Calculated properties

With MACE-MPA-0 (machine-learned potential), we obtain for SnCeSrBaO6 [Pmmm, orthorhombic] (remark: doubtful: the cell and its end members may not have kept one structure) an energy of mixing from Ba2CeSnO6 and Sr2CeSnO6 in the P4/mmm structure of -0.548 meV/atom.